At the PET-MAD-S 1.6 (machine-learned potential) level, In2Mg6N [Fm-3m, cubic] (remark: without LO-TO splitting) shows a highest zone-center phonon of 442 cm⁻¹.
At the MACE-MPA-0 (machine-learned potential) level, B3PAsSb [Cm] shows a lowest optical phonon at the zone centre (negative if imaginary) of 120.6 cm⁻¹.
At the LDA level, the point defect Te_i^0 in AlNi6Te2 [Cm, monoclinic] (36-atom cell) shows a density of states within about 0.4 eV of the Fermi level of 0.706 states/eV per atom.
At the WC level, Ge2Mg2S2SeTe [Cm, monoclinic] shows an electron effective mass of 0.37 electron masses.
According to DD-r2SCANH, a substitutional rubidium impurity at the potassium site in Ag₂GeK₂Se₄ [No. 70] (1 of 8 replaced) has a computed widest gap near the Fermi level of 2.412 eV and a computed gap between filled and empty levels of 2.412 eV. Experiment gives undoped Ag2GeK2Se4 (orthorhombic) a band gap of 2.0 eV.
According to HSE, the point defect Ta_Sc (next to 2 C and 1 N) in CNSc4Se2 [P2/m, monoclinic] (1 in 16) has a substitution energy of 1.57 eV.
According to PET-MAD-S 1.6 (machine-learned potential), Nb2Pb3Sn [Fdd2, orthorhombic] has a formation energy of 0.05 eV per atom.
At the PET-OMat-S (machine-learned potential) level, AgITe [C2/m, monoclinic] shows a bulk modulus of 10 GPa.
According to SevenNet-0 (machine-learned potential), trigonal bismuth fluoride (0001) (10.7 Å film) has a surface energy of 0.26 J/m².
According to GGA-PBEsol, the point defect v_Mg^0 in MgPb2Se3 [P-3m1, trigonal] (48-atom cell) has a computed gap between filled and empty levels of 0.000 eV.
At the GGA-PBEsol level, Ni2ScYZn [Imm2, orthorhombic] shows a bulk modulus of 107 GPa.
At the r²SCAN level, Ag8Y (110) [I4/mmm, tetragonal] (12.4 Å film) shows a density of states within about 0.2 eV of the Fermi level of 0.432 states/eV per atom.
According to PBEsol+DMFT, TiHf2NbO8 [Pmm2] has a largest lasting moment of a d shell in the paramagnet of 0.090 μB and a largest instantaneous moment of a d shell of 1.435 μB.
According to HSEsol, Al3Pd4Zr (10-10) [R-3m, rhombohedral] (3.8 Å film) has a computed band gap of 0.00 eV.
According to r2SCAN+D3(BJ), the (101) surface of YPdAs2 [P4/nmm] (11.1 Å film) has a density of states within about 0.2 eV of the Fermi level of 0.532 states/eV per atom.
At the r2SCAN+D3(BJ) level, In7Se8V [Pm, monoclinic] (middle pair) shows a computed widest gap near the Fermi level of 0.331 eV and a computed gap between filled and empty levels of 0.331 eV.